First-principles data

monoclinic hafnium dioxide, (La_Hf + Si_Hf) complex, charge 0, spin 1/2, about C1 symmetry, nucleus: Hf with 7 O at 2.01 to 2.33 Å, 2.11 Å from the atom with the most spin; HSE (remark: a lower, rearranged state exists; the isotropic part lacks core polarization); isotropic ¹⁷⁷Hf hyperfine coupling a -11.6 MHz; axial ¹⁷⁷Hf hyperfine coupling b (A∥ = a + 2b) 0.57 MHz
Ge monovacancy in the vicinity of the Si0.75Ge0.25(110)/SiO2 interface with Si0.75Ge0.25 epitaxially strained to Si, 6.8 Å within the Si0.75Ge0.25 at interface 1, 1×Ge + 3×Si bonds at the site, EF = VBM(Si0.75Ge0.25), referenced to Ge; HSE (remark: one site in one model; the defect moves or rebonds away from this site; not checked against measurements); formation energy (charge -3) 5.99 eV
initially adsorbate-free Si(111)-(2×2) with adatoms and rest atoms, bearing 7.8 adsorbed HCl per nm², reaction HCl(g) → HCl(surface, split or whole), 1.53 nm² surface cell; r2SCAN+rVV10 (remark: this method missed its lab check on metals; a rebuilt layer, which a real surface needn't reach); mean reaction energy (from zero up to this coverage) -1.86 eV; mean reaction energy (from 5.9 per nm² up to this coverage) -0.47 eV
the reactant complex of the gas-phase protolysis Ga(CH3O)(CH3)2 + CH3OH → Ga(CH3O)2(CH3) + CH4, singlet; ωB97M-V//ωB97X-D3(BJ) (remark: not checked against measurements); enthalpy at 298 K relative to the separated reactants -60.6 kJ/mol
amorphous SiO2 with 4.1 F per nm², ligand transfer F* + HCOOH → HCOO* + HF, which hands HCOO to a top Si atom (originally bonded to 3 O and 1 F), 1.45 nm² cell; HSE06-D3(BJ)//r2SCAN+rVV10 (remark: r2SCAN+rVV10 missed its lab check on barriers; one patch of a glass that a learned potential made; the surface is metastable, as it has a lower form); activation barrier (from the adsorbed state) 1.09 eV; transition-state energy (relative to the separated reactants) 0.57 eV; reverse barrier (from the adsorbed products) 0.51 eV; overall barrier (largest rise from any state to a later one, desorption included) 1.09 eV
Al(C2H5)(acac)* → Al(C2H5)* + acac* on the Al-terminated NiAl(100) surface, acac: acetylacetonate; harmonic transition-state theory on r2SCAN+rVV10//rev-vdW-DF2 (remark: the same calculation in rev-vdW-DF2 missed its lab check on barriers; the saddle has no imaginary mode on a rigid slab); log10 of the forward rate constant in s⁻¹ (200 °C) 1.6; log10 of the forward rate constant in s⁻¹ (300 °C) 3.8; log10 of the forward rate constant in s⁻¹ (400 °C) 5.2; log10 of the backward rate constant in s⁻¹ (300 °C, per site at unit coverages) 5.7
alpha-Al2O3 [R-3c], Cl on O's site next to Y on Al's site, charge 0, spin 1/2, about C1 symmetry, nucleus: Cl with 3 Al at 2.12 to 2.24 Å and 1 Y at 2.44 Å, part of the defect, 2.44 Å from the atom with the most spin; PBEsol on HSE06 geometries (remark: this charge is never the stable one; the isotropic part lacks core polarization; in a test radical the isotropic part was over 25% off the all-electron value); isotropic ³⁵Cl hyperfine coupling a 42.8 MHz; axial ³⁵Cl hyperfine coupling b (A∥ = a + 2b) -0.60 MHz
the reaction CH3CH2CH2N(CH3)CH3* → CH3CHCH2N(CH3)CH3* + H* on Al/Cu-terminated θ-CuAl2(101); rev-vdW-DF2 (remark: this method missed its lab check); activation barrier from the adsorbed reactant 1.61 eV; energy of the transition state relative to the gas-phase reactant 0.42 eV
borophosphosilicate glass with a 3:2:14 molar ratio of boron to phosphorus to silicon (model composition Si28B6P4O75), reaction B-O + CH3OH → B-OCH3 + H-O of one molecule with one B-O bond, at a representative 1.36 Å B–O bond, attacked B coordinated by 3 O, leaving O by 1 B and 1 Si, B–O–Si angle 124°; transition-state theory on r2SCAN+rVV10 (remark: not checked against measurements; the glass is a bond-switching model; no tunnelling or back reaction); log10 of the prefactor in s⁻¹ (including the zero-point term, 900 °C) 11.5
reaction Si2Cl6* → 2 SiCl3* on Si-terminated tetragonal MoSi2(112) precovered with 2.4 (CH3)3CN per nm², surface cell area 1.65 nm²; harmonic transition-state theory on RPBE//rev-vdW-DF2 (remark: only an estimate, as no saddle converged; may be too fast, as any rise to the separated fragments isn't counted); log10 of the reaction probability per collision from the gas (300 °C, if the layer doesn't block it) -26.6
amorphous In-Ga-Zn oxide (In:Ga:Zn = 2:1:1), O atom (neighbours Zn at 1.98 Å (which has 5 O), In at 2.07 Å (6 O), In at 2.15 Å (7 O), In at 2.28 Å (6 O)), defect-free, quenched sample 8, 1 eV broadening, energy scale calibrated to ZnO's measured peak; r2SCAN with half a core hole (remark: such values missed their lab check; a learned potential made the glass); onset of the O K-edge absorption (where the cross-section reaches 0.25 Mb) 531.86 eV; centroid of the O K-edge absorption (over 528 to 548 eV) 538.70 eV; peak energy of the O K-edge absorption (1st of 2 peaks) 533.8 eV; peak energy of the O K-edge absorption (2nd of 2 peaks) 538.5 eV
Si0.5Ge0.5(100)-(2×1) surface, each dimer atom capped by one F, etch step H(g) → H (on its neighbour Si), with the surface's Ge-Si parted (the first reaction of H• near the Ge-Si back bond of (*Si)2(*SiF)GeF), near the site: one Si atom starts bonded to Si at 2.35, Ge at 2.39, Ge at 2.40, Ge at 2.40 Å, 1.22 nm² cell; RPBE//r2SCAN+rVV10 (remark: not checked against measurements; one random arrangement of the alloy); reaction energy (from the separated reactants to the product) -1.13 eV
4H-SiC(0001) slab whose top Si atoms each carry one OH, ordered monolayer of the silanetriol C10H7F17O3Si (O-H* + R-Si(OH)3 → O-Si(OH)2R* + H2O, R = 1H,1H,2H,2H-perfluorodecyl), 2.44 × 10¹⁴ molecules/cm², 1 per cell; rev-vdW-DF2 (remark: this kind of calculation missed its lab check; on the hexagonally stacked one of this polytype's two terraces; such changes were mostly too negative; the silanes aren't cross-linked; the uncoated slab has two close forms, which differ in work function); change in work function on coating (the step in the vacuum level, with no band bending) 0.29 eV
gaseous ZnEt(CF3), name: ethyl(trifluoromethyl)zinc; binary-encounter-Bethe (BEB) theory on G0W0 levels//ωB97X-D3(BJ) (remark: not checked against measurements); electron-impact ionization rate coefficient (Maxwellian electrons, kT = 2 eV) 1.6e-16 m³/s; electron-impact ionization rate coefficient (Maxwellian electrons, kT = 3 eV) 1.6e-15 m³/s; electron-impact ionization rate coefficient (Maxwellian electrons, kT = 5 eV) 1.2e-14 m³/s; electron-impact ionization rate coefficient (Maxwellian electrons, kT = 10 eV) 7.5e-14 m³/s
As_Ga close to the Al2O3–GaAs(001) interface, GaAs As-terminated, 2.5 Å into the GaAs from interface 2, the lower As-terminated (001) face of GaAs against Al2O3, at a site bonded to 4 As, Fermi level at the VBM of GaAs, against grey As and α-Ga; HISS (remark: one site in one model; a hybrid's energy for a metal is a doubtful reference; not checked against measurements); formation energy (charge +2) 1.27 eV; formation energy (charge +1) 1.55 eV; formation energy (charge 0) 1.91 eV
Mg3CdTe4 [P-43m], interstitial Ti, an ordered alloy; HSE (remark: a lower state may be missing; this method missed its lab check on levels); emission width at 300 K (hole capture at charge +1) 0.30 eV